DFT results

Sr2ScAlO5 [Cmc21] | r2SCAN meta-GGA | spontaneous polarisation: 49.8 μC/cm² | switching barrier upper bound: 175 meV/atom | polar well depth upper bound: 175 meV/atom | ideal switching field upper bound: 98.6 MV/cm | non-polar reference's energy above the crystal: 175 meV/atom
Bi4Mn3O12Sc [C2] | r²SCAN+U | spontaneous polarisation: 0.0 μC/cm² | switching barrier upper bound: 47.3 meV/atom
Sr2MoO5 [P1] | r2SCAN meta-GGA | spontaneous polarisation: 15.5 μC/cm² | switching barrier upper bound: 17.8 meV/atom | polar well depth upper bound: -0.4 meV/atom | ideal switching field upper bound: 41.6 MV/cm | non-polar reference's energy above the crystal: -0.4 meV/atom
B14Ba4O31Pb2Zn4 [P1] | r2SCAN meta-GGA | spontaneous polarisation: 4.9 μC/cm² | switching barrier upper bound: 6.1 meV/atom | polar well depth upper bound: 5.1 meV/atom | ideal switching field upper bound: 52.8 MV/cm | non-polar reference's energy above the crystal: 5.1 meV/atom
BCaGaO4 [Ccc2] | r2SCAN meta-GGA | spontaneous polarisation: 10.2 μC/cm² | switching barrier upper bound: 3.8 meV/atom | polar well depth upper bound: 3.8 meV/atom | ideal switching field upper bound: 6.9 MV/cm | non-polar reference's energy above the crystal: 3.8 meV/atom
HfMnS5Sr2 [Cmc21] | r2SCAN meta-GGA | spontaneous polarisation: 30.9 μC/cm² | switching barrier upper bound: 42.0 meV/atom | polar well depth upper bound: 42.0 meV/atom | ideal switching field upper bound: 46.5 MV/cm | non-polar reference's energy above the crystal: 42.0 meV/atom
Bi2MnO6Zn [R3] | r²SCAN+U | spontaneous polarisation: 90.2 μC/cm² | switching barrier upper bound: 49.0 meV/atom | polar well depth upper bound: 11.5 meV/atom | ideal switching field upper bound: 27.9 MV/cm | non-polar reference's energy above the crystal: 11.5 meV/atom
beta-K2SO4-type Br4Rb2Zn | r²SCAN+rVV10 | spontaneous polarisation: 0.0 μC/cm²
BaCu2GeS4 [P3121] | r2SCAN meta-GGA | spontaneous polarisation: 0.0 μC/cm²
GeO4Sr2 [Pna21] | r2SCAN meta-GGA | spontaneous polarisation: 1.0 μC/cm² | switching barrier upper bound: 4.8 meV/atom | polar well depth upper bound: 3.8 meV/atom | non-polar reference's energy above the crystal: 3.8 meV/atom
Ba7Nb3O15 [P1] | r2SCAN meta-GGA | spontaneous polarisation: 9.8 μC/cm² | switching barrier upper bound: 10.7 meV/atom | polar well depth upper bound: 10.7 meV/atom | ideal switching field upper bound: 16.3 MV/cm | non-polar reference's energy above the crystal: 10.7 meV/atom
Ba4CoTa10O30 [Imm2] | r²SCAN+U | spontaneous polarisation: 21.2 μC/cm² | switching barrier upper bound: 6.5 meV/atom